First-principles data

Task: estimate the r2SCAN with HSE06 band edges result for interstitial S in Zn4BeS5 (I-4m2, No. 119).
Answer: unpaired electron number in the q = +2 state 0.00, unpaired electron number in the q = +1 state 1, unpaired electron number in the q = 0 state 0.00, unpaired electron number in the q = -1 state 1 and unpaired electron number in the q = -2 state 0.00

Task: estimate the r2SCAN+rVV10 with HSE06 band edges result for an As substitutional on Te in Ba2Ge2Te5 (Pna2_1, No. 33) (Wyckoff position 4a (0.06, 0.68, 0.95)).
Answer: unpaired electron number in the q = 0 state 1 and unpaired electron number in the q = -1 state 0.00

Q: What does r2SCAN with HSE06 band edges give for C on As's site in Na8GeAs4 (Fd-3m) (remark: further charges may be stable)?
A: The unpaired electron number in the q = +2 state is 1 and the unpaired electron number in the q = 0 state is 1.

Q: What does r2SCAN+rVV10 with HSE06 band edges give for interstitial Cu in CuAsO4 (C2/m) (remark: further charges may be stable)?
A: The unpaired electron number in the q = +3 state is 0.00, the unpaired electron number in the q = +2 state is 1 and the unpaired electron number in the q = +1 state is 0.00.